First-principles data

a-SiO2 slab with 4.1 surface OH per nm², reaction [C5H9O2]* + HfCl4 → Cl* + [C5H9O2]HfCl3 at a full inhibitor layer of pivalic acid (bound by tBuCOOH + OH* → C5H9O2* + H2O; 2.8 per nm²), less one molecule per cell,, 1.45 nm² supercell, gas pressure 10 Pa / transition-state theory on ωB97M-V//r2SCAN+rVV10 (remark: not checked against measurements; one patch of a glass that a learned potential made; the slab has a lower form; with estimated vibrations) / log10 of the rate constant of the reaction from the adsorbed state in s⁻¹ (250 °C) -1.5